the transition state for diffusion of F into the Ru/Si-terminated CsCl-type RuSi(110) surface (1.4 fluorine atoms nm⁻², on the path linking the energetically preferred surface and subsurface (to 2.15 Å depth) positions) was studied in rev-vdW-DF2 (remark: the saddle leads to a state with a displaced host atom), where its height of F above the clean surface's top atoms equals -2.05 Å, its distance from F to the nearest Si equals 1.65 Å and its Bader charge of F equals -0.90 e.
the reaction [CH3][N]1[Si]2[N]([CH3])[C]12[CH3]* → cyclo[C(CH3)N(CH3)SiN(CH3)]* on Co(0001) was studied in optB88-vdW//rev-vdW-DF2 (remark: the same calculation in rev-vdW-DF2 missed its lab check; an earlier saddle may be higher; further bonds break past the saddle), where its activation barrier from the adsorbed reactant equals 0.70 eV.
Within DD-r²SCAN, a carbon substitutional on oxygen (C_O) in monoclinic ZrO₂ (4-coordinate O site, mean O–Zr bond length 2.21 Å, spin-only moments 1 μB (charge +1) and 0 μB (charge 0), charge +1 in a higher-lying local minimum) (remark: one charge is never the lowest (negative U); such barriers missed their lab check, and real ones can be far lower) is found to have a classical capture barrier from the configuration-coordinate curves (electron capture at charge +1) of 0.62 eV and a Marcus capture barrier (electron capture at charge +1) of 0.47 eV.
Within r²SCAN on r²SCAN+rVV10 geometries, a surface Ir atom (bonded to 9 Ir, and to W of the adsorbate; 0.1 Å above the adsorbate-free surface's top heavy atom) beside intact adsorbed W(NtBu)2(NMe2)2 on Ir(111) (clean surface) (at a coverage of 0.63/nm²) is found to have a Bader charge of Ir (ground state) of -0.33 e and a Bader charge of Ir (with the core hole, counting its charge) of -0.46 e.
Within transition-state theory with Eckart tunneling on ωB97M-V//ωB97X-D3(BJ), the protolysis MoOF₄ + (CH₃)₃CNH₂ → MoO((CH₃)₃CNH)F₃ + HF (gas phase) (remark: this method missed its lab check on rates) is found to have a log10 of the rate constant in cm³ molecule⁻¹ s⁻¹ (100 °C, high-pressure limit) of -18.5, a log10 of the rate constant in cm³ molecule⁻¹ s⁻¹ (200 °C, high-pressure limit) of -17.8, a log10 of the rate constant in cm³ molecule⁻¹ s⁻¹ (300 °C, high-pressure limit) of -17.3 and a log10 of the rate constant in cm³ molecule⁻¹ s⁻¹ (400 °C, high-pressure limit) of -16.9.
Within DFT-r2SCAN, Ru migration in bulk Mo (remark: this method missed its lab check) is found to have an activation energy including any defect formation of 3.93 eV.
Ru6 adsorbed on the fluorinated α-Al₂O₃(0001) surface with 15.3 bridging F atoms per nm² (best structure from the search, no reaction with the substrate) was studied in DFT-PBEsol (remark: the same calculation in r2SCAN+rVV10 missed its lab check), where its binding energy per atom against isolated adatoms (positive if bound) equals 4.30 eV, its energy to detach one atom as an isolated adatom equals 5.79 eV, its energy per atom relative to the bulk metal equals 3.45 eV, its binding energy per atom against free atoms (positive if bound) equals 4.31 eV, its energy to split into adsorbed clusters of 4 and 2 atoms equals 6.74 eV and its energy to split into adsorbed clusters of 3 and 3 atoms equals 7.76 eV.
Within DFT-r2SCAN, an O atom (bonded to 1 In, 1 Ga and 1 Zn; 3.67 Å from the defect) at interstitial H (charge +1; as a hydroxyl; nearest metals Zn at 2.3 Å, Zn at 2.5 Å, Ga at 2.7 Å, Ga at 3.0 Å and In at 3.0 Å) in InGaZnO₄ (amorphous, quench rate = 270 K/ps) (remark: such values missed their lab check; a learned potential made the glass) is found to have a quadrupole coupling C_Q of ¹⁷O of 5.31 MHz and a field-gradient asymmetry η of 0.35.
aqueous [Fe(C6H19N4)(OH)(H2O)2]³⁺ (distorted octahedral, sextet, ligand bound by 3 amine N, protonated at amine N; ligand, in any protonation state: triethylenetetramine) was studied in ωB97M-V/SMD//B3LYP-D4 with no outer waters, where its lowest Wiberg bond order from Fe to the ligand's amine N equals 0.24, its highest Wiberg bond order from Fe to the ligand's amine N equals 0.28, its Wiberg bond order from Fe to hydroxide equals 0.55, its lowest Wiberg bond order from Fe to water equals 0.20 and its highest Wiberg bond order from Fe to water equals 0.21.
Within r²SCAN molecular dynamics, one impact of a neutral 25 eV F atom on rearranged form of amorphous SiO2 with F (incident along the normal, on a line that passes 0.56 Å from F 1.4 Å below the top and 0.92 Å from Si 2.3 Å below the top, slab at 0 K, depths below the host's highest atom, negative above it) (remark: one trajectory, not a mean; a learned potential made the glass) is found to have a gain in potential energy (at 41.7 fs) of 6.77 eV, a gain in potential energy (at 100.2 fs) of 16.19 eV, a gain in potential energy (at 143.5 fs) of 12.05 eV, a gain in potential energy (at 160.8 fs) of 10.62 eV and a gain in potential energy (at 220.7 fs) of 10.75 eV.
a single N atom inserted into amorphous TaC (single periodic cell, energetically preferred site, surrounded by Ta at 2.09, 2.10, 2.21, 2.23, 2.45 Å, static energies without ZPE) was studied in DFT-r2SCAN (remark: not checked against measurements; the glass itself settled at a site, which makes this unsure; a cell of the glass isn't fully settled; a most stable site has a host atom moved to another place, and a lower one may have been missed; a learned potential made the glass), where its solution energy at the most stable site (per atom, from N2 gas) equals -2.43 eV.
Within optB88-vdW//rev-vdW-DF2, the formation of Ti₅Si₃(s) + 24 SiCl₄(g) + 11 H₂(g) + 5 CH₄(g) from 5 Ti(CH₃)Cl₃(g) + 27 SiHCl₃(g) (remark: this method missed its lab check, putting depositions too far uphill) is found to have an electronic reaction energy of -1.21 eV, a reaction free energy with each gas at 1 bar (200 °C) of -2.38 eV, a reaction free energy with each gas at 1 bar (300 °C) of -2.62 eV and a reaction free energy with each gas at 1 bar (400 °C) of -2.86 eV.
An osmium substitutional on titanium (Os_Ti) in rutile (TiO₂) (charge +3, spin 1/2, about D2h symmetry, nucleus: Os with 6 O at 1.84 to 1.88 Å, part of the defect and with the most spin) was studied in DFT-HSE06 (remark: transition-metal guests' couplings missed their lab check; much of the isotropic part may be the PAW potential's error; the PAW potential made test molecules' isotropic parts too large; the orbital term is left out, and may be large; the isotropic part lacks core polarization; in a test radical the isotropic part was over 25% off the all-electron value), where its isotropic ¹⁸⁹Os hyperfine coupling a equals -321 MHz.
Within rev-vdW-DF2, an interstitial Si atom beneath the Pt(111) surface (Si areal density 2.1 nm⁻², energetically preferred site in the top 2.15 Å of the solid) (remark: this method missed its lab check on pure metals; metastable, as a structure with a displaced host atom lies lower) is found to have an absorption energy (Si taken from solid Si, negative if exothermic) of -1.25 eV and an energy relative to Si on the surface of 0.40 eV.
Ge DB with Ge_2O backbonding near the GeO₂/Ge(001) interface (0.9 Å into the Ge from interface 1, total charge 0, reaction: among the atoms of Ge-Cl + H2O, a step that breaks Ge-Cl and O-H and forms Ge-O, Ge-Cl, Ge-O and O-H) was studied in RPBE + transition-state theory with a kT/h prefactor (remark: one path at one site in one model; a more direct path may be much lower; may include a change elsewhere in the stack; more than one step, with one saddle converged; not checked against measurements), where its log10 of the zero-point-corrected forward rate per second (at 125 °C) equals 5.6, its log10 of the zero-point-corrected forward rate per second (at 400 °C) equals 8.8, its log10 of the zero-point-corrected reverse rate per second (at 125 °C) equals 2.5 and its log10 of the zero-point-corrected reverse rate per second (at 400 °C) equals 7.0.
An O atom (neighbours Zn at 1.94 Å (which has 4 O), Zn at 1.96 Å (4 O), Zn at 1.99 Å (4 O), Zn at 2.00 Å (4 O)) in amorphous In-Ga-Zn-O (In:Ga:Zn = 5:1:6) (pristine, quenched model 6, 1 eV broadening, energies calibrated against the measured ZnO peak) was studied in LAK with a full core hole on r²SCAN geometries (remark: not checked against measurements; a learned potential made the glass), where its peak cross-section of the O K-edge absorption (1st of 3 peaks) equals 1.10 Mb, its peak cross-section of the O K-edge absorption (2nd of 3 peaks) equals 0.84 Mb and its peak cross-section of the O K-edge absorption (3rd of 3 peaks) equals 0.40 Mb.